According to DFT (r2SCAN), a two-dimensional NbOBr2 monolayer with the NbOI2-type lattice (at +2% strain along the metal-oxygen chain axis with the other axis held, uniform polarization reversal at fixed lattice) (remark: not checked against measurements) has a uniform polarization reversal barrier of 96.12 meV per 8-atom cell.